Task: estimate the HSE06 hybrid DFT result for CaMgZn2Al2 in P-3m1.
Answer: mean density of states in a window of roughly ±0.2 eV centred on EF 0.296 states/eV per atom

Q: What does sX-LDA give for LiTlCl2 in Cmcm (+1.5% biaxial strain in the (010) plane)?
A: The calculated bandgap energy is 3.8 eV.

Q: What does GGA-PBEsol give for NiWB in Cmcm?
A: The volume per atom is 10 Å3/atom.

Task: estimate the MACE-MPA-0 (machine-learned potential) result for PbCsBr₃ in I4/mcm (under biaxial strain of +0.8% in the (110) plane).
Answer: total energy per atom referenced to zero strain 0.699 meV/atom and mean in-plane normal stress in the tension-positive convention 0.328 GPa

Task: estimate the GGA-PBEsol result for Ta₄BiIn₃O₁₆ in P1.
Answer: average electronic part of the relative permittivity 5.533 and mean long-wavelength refractive index 2.352

Q: What does HSE06 hybrid DFT give for Fe₂TlNaS₄ in C2?
A: The calculated bandgap energy is 2.0 eV.

Q: What does PET-MAD-S 1.6 (machine-learned potential) give for InHgPTe in R3m (under biaxial strain of +1.5% in the (101̄0) plane) (remark: without LO-TO splitting)?
A: The highest-frequency Γ mode without LO–TO splitting is 290 cm-1.

Q: What does HSE06 hybrid DFT give for Al₅W in R32?
A: The E_f is -0.2 eV per atom.

Q: What does GAM give for Ga₄Co₆VMn in C2/m (remark: doubtful)?
A: The volume per atom is 12 Å3/atom.

Q: What does r2SCAN meta-GGA give for ScAgTe₂ in P4̄m2?
A: The crystal density is 4.982 g/cm3, the ⟨dNN⟩ is 2.804 Å, the lattice parameter a is 4.608 Å, the cell parameter along the c axis is 6.404 Å and the mean distance d_avg of the 4 nearest atoms from the Sc site is 2.802 Å.

Task: estimate the BLYP result for CsBa₂NaCl₆ in R3.
Answer: conduction-band effective mass 0.44 m₀

Q: What does r²SCANh+SOC give for Y₂MgO₄ in Cmcm?
A: The calculated bandgap energy is 4.7 eV.

Task: estimate the r2SCAN meta-GGA result for ZnCuNiLa in R3m (lattice parameters set to YNiCuZn values).
Answer: calculated bandgap energy 0.0 eV

Q: What does GGA-PBEsol give for NbPt in Pmma (-0.8% uniaxial strain along [001])?
A: The volume per atom is 16 Å3/atom.

Q: What does GGA-PBEsol give for MoWCSi in Pmm2?
A: The B0 is 265 GPa.

Q: What does r²SCAN+D3(BJ) give for InNaCs₂Br₅Cl in I4mm?
A: The conduction-band effective mass is 0.36 m₀.